First-principles data

- IrO2 (P42/mnm), Cr_i: RPBE on r2SCAN geometries (remark: not checked against measurements) Cr defect formation energy (reference: elemental bulk Cr) 1.02 eV
- B2Ta (P6/mmm), Be_Ta: DFT (r2SCAN) (remark: not checked against measurements; the ideal crystal is unstable in this method) Be impurity formation energy, referenced to bulk Be and bulk Ta 1.84 eV
- Si2Ta (P6222), Rh_Ta: RPBE on r2SCAN geometries (remark: not checked against measurements) Rh impurity formation energy, referenced to bulk Rh and bulk Ta 0.89 eV
- IrAl (Pm-3m), Sn on Al's site: PBEsol on r2SCAN geometries (remark: not checked against measurements) Sn impurity formation energy, referenced to bulk Sn and bulk Al 3.13 eV
- extra Rh atom in borophosphosilicate glass with 3 B and 2 P per 14 Si, net charge +3, Fermi energy at midgap, cell average over ground-state sites: DD-PBE0 on r2SCAN geometries (remark: not checked against measurements; the glass is a bond-switching model) dissolution energy with respect to a free Rh atom 3.35 eV
- interstitial tungsten impurity in amorphous hydrogenated carbon (a-C:H, 36% H), net charge +2, Fermi energy at midgap, cell average over ground-state sites: r2SCAN+rVV10 on r2SCAN geometries (remark: not checked against measurements; the glass is a bond-switching model; an electronic state is unsure; the glass settled further in some cells) formation energy in the W-rich limit (bulk W reference) 6.37 eV, dissolution energy with respect to a free W atom -1.98 eV
- NTa (P-62m), Ar_i, lowest-energy site, Ar coordinated by 4 Ta and 6 N, relative to Ar gas: r2SCAN+rVV10 on rescaled r2SCAN geometries (remark: not checked against measurements; the small cell strains the interstitial, raising its energy) energy of solution ΔE_sol (ZPE not included) 13.13 eV, zero-point-corrected dissolution energy (zero-point term from r²SCAN) 13.21 eV
- CoSi (P213), bound Cl–vacancy pair, with the vacancy on the Co site,, 5 Si and 2 Co around Cl, counting Co vacancy formation relative to pure Co, Cl supplied by HCl with loss of H2: PBEsol on rescaled r2SCAN geometries (remark: not checked against measurements) energy of solution ΔE_sol (ZPE not included) 7.02 eV, zero-point-corrected dissolution energy (zero-point term from r²SCAN) 7.02 eV
- Al2Au (Fm-3m), Mo_Al: optB86b-vdW on r2SCAN geometries (remark: not checked against measurements; a moment differs between the k-meshes; may not be converged with the cell's size) Mo impurity formation energy, referenced to bulk Mo and bulk Al 2.75 eV
- Ni2Si (Pnma), Bi on Si's site, rich limits set by the pure elements or spontaneous vacancies, ignoring other compounds: PBEsol on r2SCAN geometries (remark: not checked against measurements) Bi impurity formation energy in the Ni-rich limit, referenced to bulk Bi 1.94 eV, Bi impurity formation energy in the Si-rich limit, referenced to bulk Bi 3.82 eV
- RuSi (Pm-3m), Y_Si, element-rich limits at μi = μi(pure element) or where a vacancy formation energy reaches zero, other compounds neglected: PBEsol on r2SCAN geometries (remark: not checked against measurements) Y impurity formation energy in the Ru-rich limit, referenced to bulk Y 0.18 eV, Y impurity formation energy in the Si-rich limit, referenced to bulk Y 1.10 eV
- single interstitial Na atom in a-W39Si23N38, inserted into the largest voids, then relaxed, average over sites: PBEsol on r2SCAN geometries (remark: not checked against measurements; a learned potential made the glass; the glass settled further at some sites) formation energy in the Na-rich limit (bulk Na reference) -0.43 eV
- RuTi (Pm-3m), Ta on Ti's site: DFT (r2SCAN) (remark: not checked against measurements) Ta impurity formation energy, referenced to bulk Ta and bulk Ti 0.66 eV
- Ti2AlN (P63/mmc), La on Al's site: optB86b-vdW on r2SCAN geometries (remark: not checked against measurements) La impurity formation energy, referenced to bulk La and bulk Al 2.77 eV
- vitreous As2Se3, one H2O molecule, min.-energy site, 1 cell, d(center–nearest atom) = 3.11 Å in pristine glass, min. contact d(H···Se) = 2.57 Å: rev-vdW-DF2 on r2SCAN+rVV10 geometries (remark: not checked against measurements; a learned potential made the glass) dissolution energy (referenced to the free gas, negative if favorable) -0.60 eV
- Ni3Si (Pm-3m), Na_Si, element-rich limits at μi = μi(pure element) or where a vacancy formation energy reaches zero, other compounds neglected: RPBE on r2SCAN geometries (remark: not checked against measurements) Na impurity formation energy in the Ni-rich limit, referenced to bulk Na 2.18 eV, Na impurity formation energy in the Si-rich limit, referenced to bulk Na 3.88 eV
- interstitial Sr atom in organosilicate glass (SiCOH) with one methyl per three Si atoms, q = 0, average of the lowest-energy sites of the cells: DD-PBE0 on r2SCAN geometries (remark: not checked against measurements; the glass is a bond-switching model) dissolution energy with respect to a free Sr atom -1.49 eV
- an extra Rh atom in amorphous Al3O3N, charge +3, Fermi level at mid-gap, mean over cells' lowest sites: r2SCAN+rVV10 on r2SCAN geometries (remark: not checked against measurements; a learned potential made the glass; the glass settled further in some cells) formation energy in the Rh-rich limit (bulk Rh reference) 5.31 eV, dissolution energy with respect to a free Rh atom -0.48 eV
- RhSi (Pnma), interstitial Be: DFT (r2SCAN) (remark: not checked against measurements) Be defect formation energy (reference: elemental bulk Be) 0.25 eV
- IrSi (Pnma), Ag_i: DFT (r2SCAN) (remark: not checked against measurements; it pushes an atom of Ir off its site) Ag defect formation energy (reference: elemental bulk Ag) 2.97 eV
- excess Ag atom dissolved in P-doped SiO2 glass with P:Si of 1:8, net charge +1, Fermi energy at midgap, cell average over ground-state sites: DFT (r2SCAN) (remark: not checked against measurements; the glass is a bond-switching model) formation energy in the Ag-rich limit (bulk Ag reference) 1.28 eV, dissolution energy with respect to a free Ag atom -1.60 eV
- vitreous Al3O3N, one Ne atom, min.-energy site, 1 cell, d(center–nearest atom) = 2.22 Å in pristine glass, min. contact d(Ne···O) = 2.39 Å: r2SCAN on r2SCAN+rVV10 geometries (remark: not checked against measurements; a learned potential made the glass) dissolution energy (referenced to the free gas, negative if favorable) 0.76 eV
- RhAl (Pm-3m), Ni on Al's site, rich limits set by the pure elements or spontaneous vacancies, ignoring other compounds: RPBE on r2SCAN geometries (remark: not checked against measurements) Ni impurity formation energy in the Rh-rich limit, referenced to bulk Ni -0.31 eV, Ni impurity formation energy in the Al-rich limit, referenced to bulk Ni 1.28 eV
- HfN (Fm-3m), Sn_i: RPBE on r2SCAN geometries (remark: not checked against measurements; it pushes an atom of N off its site) Sn defect formation energy (reference: elemental bulk Sn) 12.47 eV
- MoP (P-6m2), N trapped at a vacancy of P, N next to 6 Mo, including the vacancy's formation, N taken from NH3 with release of H2, removed P referred to the pure element: PBEsol on rescaled r2SCAN geometries (remark: not checked against measurements) energy of solution ΔE_sol (ZPE not included) 3.29 eV, zero-point-corrected dissolution energy (zero-point term from r²SCAN) 2.84 eV
- vitreous ZrSiO4, one H2 molecule, min.-energy site, 1 cell, d(center–nearest atom) = 2.55 Å in pristine glass, min. contact d(H···O) = 2.43 Å: r2SCAN on r2SCAN+rVV10 geometries (remark: not checked against measurements; a learned potential made the glass) dissolution energy (referenced to the free gas, negative if favorable) 0.03 eV
- Mo3Si (Pm-3n), Re_Mo, element-rich limits at μi = μi(pure element) or where a vacancy formation energy reaches zero, other compounds neglected: RPBE on r2SCAN geometries (remark: not checked against measurements) Re impurity formation energy in the Mo-rich limit, referenced to bulk Re 0.45 eV, Re impurity formation energy in the Si-rich limit, referenced to bulk Re 0.04 eV
- single interstitial Ni atom in a-HfAl2O5, net charge +1, Fermi energy at midgap, cell average over ground-state sites: DD-PBE0 on r2SCAN geometries (remark: not checked against measurements; a learned potential made the glass; the glass settled further in some cells) dissolution energy with respect to a free Ni atom -3.17 eV
- CNTi2 (I41/amd), bound B–vacancy pair, with the vacancy on the Ti site,, V_Ti-trapped B, 1 N/2 C coordination, V_Ti formation counted, B delivered by B2H6 with H2 evolved, pure Ti reference: PBEsol on rescaled r2SCAN geometries (remark: not checked against measurements) energy of solution ΔE_sol (ZPE not included) 5.06 eV, zero-point-corrected dissolution energy (zero-point term from r²SCAN) 4.75 eV
- CoSi2 (Fm-3m), B_i, most stable site, B takes a site of Co and pushes that atom out, B next to 8 Si, host Co displaced off the lattice sites, B taken from α-rhombohedral B: PBEsol on rescaled r2SCAN geometries (remark: not checked against measurements; the lowest interstitial has a host atom off its site, which may take a high barrier to reach; in the undisturbed crystal it would dissolve less, bind to vacancies much more strongly and perhaps move faster) energy of solution ΔE_sol (ZPE not included) 0.70 eV
- Re (P63/mmc), Y_Re: RPBE on r2SCAN geometries (remark: not checked against measurements; may not be converged with the cell's size) Y defect formation energy (reference: elemental bulk Y) 2.83 eV
- CMo (P-6m2), Rh_Mo, element-rich limits at μi = μi(pure element) or where a vacancy formation energy reaches zero, other compounds neglected: optB86b-vdW on r2SCAN geometries (remark: not checked against measurements) Rh impurity formation energy in the Mo-rich limit, referenced to bulk Rh 1.78 eV, Rh impurity formation energy in the C-rich limit, referenced to bulk Rh 1.33 eV